{"formula": "Al2O3(0001) (α phase, clean surface)", "case": "surface Al atom (bonded to 3 O, and to Cl of the adsorbate; 0.4 Å above the adsorbate-free surface's top heavy atom; one of 3 alike) beside intact adsorbed TiCl4, surface coverage 0.73 nm⁻²", "xc": "HSE06 ΔSCF on r2SCAN+rVV10 geometries", "remark": "its lab check passed, but had no case like this; partly dissociated, with a bond stretched by over 18%", "core-level Al 2p3/2 binding-energy shift (relative to the substrate's own line) [eV]": 0.45}
{"formula": "clean RuAl(110)", "case": "surface Al atom (bonded to 6 Ru and 3 Al, and to Cl of the adsorbate; level with the adsorbate-free surface's top heavy atom) beside reacted SiMe3Cl (split into C2H6Si (on Ru), CH3 (on Ru) and Cl (on Al and Ru)), surface coverage 1.00 nm⁻²", "xc": "PBEsol ΔSCF on r2SCAN+rVV10 geometries", "remark": "its lab check passed, but had no case like this; other products may be lower", "core-level Al 2p3/2 binding-energy shift (relative to the substrate's own line) [eV]": 0.61}
{"formula": "F-covered AlN(0001) (3 F per 4 topmost Al)", "case": "surface Al atom (bonded to F and 3 N; 1.7 Å below the adsorbate-free surface's top heavy atom; one of 3 alike) beside reacted AlCl3 (split into AlCl2 (on Al and F) and Cl (on Al)), surface coverage 1.00 nm⁻²", "xc": "PBEsol ΔSCF on r2SCAN+rVV10 geometries", "remark": "its lab check passed, but had no case like this; the slab has an unscreened polarization field; the slab's own field lowers the top's lines by roughly 0.55 eV against the substrate's; other products may be lower", "core-level Al 2p3/2 binding-energy shift (relative to the substrate's own line) [eV]": -0.37}
{"formula": "clean NiAl(110)", "case": "surface Al atom (bonded to 6 Ni and 2 Al, and to N of the adsorbate; 0.3 Å above the adsorbate-free surface's top heavy atom) beside intact adsorbed HNEt2, surface coverage 1.08 nm⁻²", "xc": "RPBE ΔSCF on r2SCAN+rVV10 geometries", "remark": "its lab check passed, but had no case like this", "core-level Al 2p3/2 binding-energy shift (relative to the substrate's own line) [eV]": 0.30}
{"formula": "0.25 ML O(fcc)/Ir(111)-(2×2)", "case": "Al atom (bonded to 3 Cl, and to O of the surface) of intact adsorbed AlCl3, surface coverage 0.98 nm⁻²", "xc": "PBEsol ΔSCF on r2SCAN+rVV10 geometries", "remark": "not checked against measurements", "core-level Al 2p3/2 binding-energy shift (relative to Al bonded to 3 Cl in gaseous AlCl3, after adding the adsorbate-free surface's work function) [eV]": -2.77}
{"formula": "α-cristobalite SiO2(101) with 4.9 F per nm²", "case": "Al atom (bonded to 3 Cl, and to F of the surface) of intact adsorbed AlCl3, coverage 0.61 per nm²", "xc": "HSE06 ΔSCF on r2SCAN+rVV10 geometries", "remark": "not checked against measurements", "core-level Al 2p3/2 binding-energy shift (relative to Al bonded to 3 Cl in gaseous AlCl3) [eV]": -1.10}